DFT results

- scheelite-type BaMoO4: PBE density 4.77 g/cm³, energy above competing phases -149 meV/atom, cohesive energy 6.03 eV/atom; vs measured: density = 4.975 g/cm³ (scheelite)
- wurtzite LaN: r²SCAN density 5.73 g/cm³, energy above competing phases 12 meV/atom; vs measured: LaN (cubic, Fm-3m): density = 6.73 g/cm³ (298 K)
- Li8N2Se (space group I41md): r²SCAN density 2.21 g/cm³, energy above competing phases -3 meV/atom, cohesive energy 2.96 eV/atom
- CrVTeBr3 (space group Pm): r²SCAN+U+rVV10 density 5.14 g/cm³, states at Fermi level 0.082 per eV per atom
- CuCrO(PO4) (space group C2/c): PBE+U density 4.31 g/cm³
- Mn6Be7 (space group R-3m): r²SCAN density 5.01 g/cm³, energy above competing phases 85 meV/atom, cohesive energy 3.64 eV/atom, states at Fermi level 0.30 per eV per atom
- LaFeSb2 (space group P4/nmm): PBE density 7.25 g/cm³, energy above competing phases 83 meV/atom, cohesive energy 4.21 eV/atom, states at Fermi level 0.75 per eV per atom
- HfGa4 (space group P4/nmm): PBE density 8.54 g/cm³, energy above competing phases 11 meV/atom, cohesive energy 3.67 eV/atom, states at Fermi level 0.32 per eV per atom
- LaAlSi2 (space group P-3m1): r²SCAN density 4.24 g/cm³, energy above competing phases -5 meV/atom, cohesive energy 4.78 eV/atom, states at Fermi level 0.29 per eV per atom
- Sr7V2O11 (space group I4/mmm): r²SCAN+U density 5.11 g/cm³, energy above competing phases 16 meV/atom, states at Fermi level 0.08 per eV per atom
- CsFeSnS3 (space group Fmmm): r²SCAN+rVV10 density 4.12 g/cm³, energy above competing phases 45 meV/atom, cohesive energy 3.93 eV/atom
- VOF2 (space group P3121): PBE density 3.22 g/cm³, energy above competing phases -20 meV/atom, cohesive energy 5.45 eV/atom; vs measured: VOF2 (phase not stated): density = 3.396 g/cm³ (293 K, pycnometry)
- NO2Br (space group Pnma): r²SCAN+rVV10 density 2.88 g/cm³, energy above competing phases 74 meV/atom, cohesive energy 3.09 eV/atom
- Ba4Mo13O14N7 (space group R-3m): r²SCAN density 7.42 g/cm³, cohesive energy 5.79 eV/atom, states at Fermi level 0.19 per eV per atom
- Na2Hg3S4 (space group P-1): r²SCAN+rVV10 density 5.76 g/cm³, energy above competing phases 47 meV/atom, cohesive energy 2.44 eV/atom
- berlinite (AlPO4) (space group P3121): r²SCAN density 2.61 g/cm³, energy above competing phases -81 meV/atom, cohesive energy 5.92 eV/atom; vs measured: density = 2.62 g/cm³ (berlinite, 298 K)